We ran r2SCAN+D3(BJ) on NaLi3Be2S4 (Cm) (at 8 GPa) and found that its calculated minimum vertical band gap is 4.736 eV.
When ordered Si0.5Sn0.25Ge0.25 (Cc, no. 9) (-2% [001] uniaxial strain) is calculated with LAK, the calculated minimum vertical band gap is 0.941 eV.